Computed values

Compound & Space group & System & Method & Remark & Total magnetic moment per atom [Bohr magnetons per atom] & measured \\
\hline
double perovskite ReInSr$_2$O$_6$ (010) surface & - & t$_{film}$ = 11.5 Å & BLYP & - & 0.20 & - \\
Mn2Pd3 & I4/mmm & (001) surface, 15.5 Å film & HSE & not the ground state & 1.93 & - \\
Mn2Co3Al & Cmmm & (100) surface, 7.9 Å film & r²SCAN & - & 1.75 & - \\
Co$_5$FeZr$_6$ (010) surface & Cmmm & t$_{film}$ = 13.3 Å & HISS & - & 0.37 & - \\
GdBi & Fm-3m & - & HSE & - & 3.50 & - \\
Sc4FeCo3 & I4/mmm & (100) surface, 8.7 Å film & GGA-PBEsol & doubtful & 0.18 & - \\
CoY$_2$Si$_2$ (010) surface & C2/m & t$_{film}$ = 4.1 Å & HSE & - & 0.28 & - \\
iron monoboride & Cmcm & - & HSE & - & 1.09 & FeB (FeB type, Pnma): saturation moment per atom = 0.56 μB (bulk magnetic measurements) \\
VCrFeSi & F-43m & (110) surface, 8.0 Å film & rMS-RPBEl & doubtful & 0.50 & - \\
Ir4Co8NiPt & C2 & - & GGA-PBEsol & doubtful: it relaxed to a cell whose proportions differ from the given one's by over 8% & 0.74 & - \\
Au$_2$Ni$_4$Mn$_2$N & I4/mmm & - & optB88-vdW & not the ground state & 0.91 & - \\
1T-NiLi$_2$O$_2$ & - & - & HSE12s & - & 0.40 & - \\